DFT results

Zr2Si/6H-SiC(0001) Schottky contact
functional: DFT-r2SCAN
interface energy per unit area: 1.49 J m-2

Hg0.625Zn0.375Se/MgSe0.625Te0.375 on GaSb(001)
functional: HSE06 with spin–orbit coupling
conduction band offset ΔEc (positive if lower in Hg0.625Zn0.375Se): 1.926 eV
valence band offset ΔEv (positive if lower in MgSe0.625Te0.375): 0.479 eV
calculated Eg(Hg0.625Zn0.375Se): 0.419 eV
calculated Eg(MgSe0.625Te0.375): 2.824 eV